Compound  Symmetry  Functional  Result
ilmenite sodium metabismuthate  -  the study of doping limits (r2SCAN, against HSE06's band edges)  p-type doping limit above the valence-band top 2.00 eV; n-type doping limit below the conduction-band bottom -1.53 eV
TeO3  Cmcm  the study of doping limits (r2SCAN, against HSE06's band edges)  p-type doping limit above the valence-band top 1.20 eV; n-type doping limit below the conduction-band bottom -2.14 eV
chalcopyrite CuBS<sub>2</sub>  -  the study of doping limits (r2SCAN, against HSE06's band edges)  p-type doping limit above the valence-band top -0.72 eV; n-type doping limit below the conduction-band bottom 1.49 eV
orthorhombic dicalcium silicide  -  the study of doping limits (r2SCAN, against HSE06's band edges)  p-type doping limit above the valence-band top -0.32 eV; n-type doping limit below the conduction-band bottom -0.69 eV
CsNdSe2  R-3m  the study of doping limits (r2SCAN+rVV10, against HSE06's band edges)  p-type doping limit above the valence-band top -0.29 eV; n-type doping limit below the conduction-band bottom -0.93 eV; higher doping limit -0.29 eV
TiGe<sub>2</sub>Si<sub>9</sub>N<sub>16</sub>  Pm  the study of doping limits (r2SCAN, against HSE06's band edges)  p-type doping limit above the valence-band top 0.02 eV; n-type doping limit below the conduction-band bottom -0.40 eV
MgZnO2  I41/amd  the study of doping limits (r2SCAN+rVV10, against HSE06's band edges)  p-type doping limit above the valence-band top -0.12 eV; n-type doping limit below the conduction-band bottom 0.49 eV
Mg12AsTe10Br  P-42m  the study of doping limits (r2SCAN+rVV10, against HSE06's band edges)  p-type doping limit above the valence-band top 1.42 eV; n-type doping limit below the conduction-band bottom 0.98 eV; lower doping limit 0.98 eV
MgAl4As4S  R3m  the study of doping limits (r2SCAN, against HSE06's band edges)  p-type doping limit above the valence-band top 0.00 eV; n-type doping limit below the conduction-band bottom 0.06 eV; higher doping limit 0.06 eV
BaCa<sub>2</sub>Te<sub>3</sub>  P-3m1  the study of doping limits (r2SCAN+rVV10, against HSE06's band edges)  p-type doping limit above the valence-band top -0.53 eV; n-type doping limit below the conduction-band bottom -1.25 eV
TlGa<sub>3</sub>As<sub>4</sub>  I-42m  the study of doping limits (r2SCAN+rVV10, against HSE06's band edges)  p-type doping limit above the valence-band top -0.21 eV; n-type doping limit below the conduction-band bottom -0.56 eV
InGaSb2  Pna21  the study of doping limits (r2SCAN+rVV10, against HSE06's band edges)  p-type doping limit above the valence-band top -0.86 eV; n-type doping limit below the conduction-band bottom -0.37 eV